Bi1 Cl1 Se1 in P3m1, No. 156
functional: HSE06+D3
remark: without LO-TO splitting
highest phonon wavenumber at q = 0 (without LO–TO splitting): 197 1/cm

Cd1 Hg1 Se1 Te1 in Pm, No. 6, -0.8% [001] uniaxial strain
functional: MACE-MPA-0 (machine-learned potential)
remark: without LO-TO splitting
highest phonon wavenumber at q = 0 (without LO–TO splitting): 161 1/cm